Simulation summary

[HSE06 hybrid DFT] Cs3In3As2 [R-3m], on the lattice of Cs3Li3As2: theoretical bandgap = 0.00 eV